Calculated properties

crystal  space group  system  functional  remark  result
low-density a-InGaZnO4 model with ρ = 5.53 g·cm⁻³  -  O atom (bonded to 4 Zn; to 5 Zn without the defect; 3.59 Å from the defect) at an O vacancy holding one H (charge +1; as H on metal; the missing O was bonded to 1 In, 2 Ga and 1 Zn; nearest metals Ga at 1.7 Å, In at 2.5 Å, Ga at 2.6 Å, Zn at 2.7 Å and Ga at 3.4 Å)  r²SCAN  such values missed their lab check; a learned potential made the glass  ¹⁷O quadrupole coupling constant (C_Q) 2.24 MHz; electric-field-gradient (EFG) asymmetry η 0.83
ligand substitution [Pt(H2O)4]²⁺ + C6H4N3⁻ ⇄ [Pt(C6H5N3)(OH)(H2O)2]⁺ + H2O in aqueous medium  -  ligand, in any protonation state: benzotriazole  PBE0-D3(BJ)/SMD//B3LYP-D4 with no outer waters  the same calculation in ωB97M-V/SMD missed its lab check; the method's mean absolute error on like measurements is 8.8 log units  log K for binding at 25 °C 27.3
cubic metallic rhodium  Fm-3m  self-supporting film (orientation (111), thickness 0.66 nm), thickness: 3 atomic layers, adsorbate: H (ordered, top side only), coverage: 8 atoms/nm²  r²SCAN  magnetic here, unlike the bulk, perhaps spuriously  relaxed d_1,2 (top layer = 1) 2.186 Å; relaxed d_2,3 (top layer = 1) 2.158 Å
elementary step cyclo[CCHCH(O)CHCHCH]* → cyclo[CCCH(O)CHCHCH]* + H* on the Ir(211) surface  -  -  rev-vdW-DF2  this method missed its lab check  ETS − EIS, with the adsorbed reactant as initial state 0.47 eV